At the SCAN level, HfInN2 (space group P4/mmm) (remark: doubtful: it includes the strain energy of another functional's geometry) shows a formation energy referenced to the Fm-3m phases of HfN and InN of 207.8 meV per atom.